Computed values

Compound; Symmetry; Case; Functional; Vacuum work function [eV]
Mg2YGa4; C2/c; (001) slab, 8.6 Å slab; GGA-PBEsol; 3.93